First-principles data

* amorphous form of InGaZnO₄, Ga atom (bonded to 4 O at 1.80 to 1.92 Å), defect-free, quenched sample 3: LAK on r2SCAN geometries (remark: such values missed their lab check; a learned potential made the glass) gallium-71 quadrupolar coupling C_Q -30.4 MHz
* amorphous Ga2O3, Ga atom (bonded to 4 O; 3.81 Å from the defect) at an O vacancy (charge +2; the missing O was bonded to 3 Ga; nearest metals Ga at 1.9 Å, Ga at 2.0 Å, Ga at 2.1 Å, Ga at 2.7 Å and Ga at 2.9 Å): HSE06 on r2SCAN geometries (remark: such values missed their lab check; a learned potential made the glass) gallium-71 quadrupolar coupling C_Q 18.7 MHz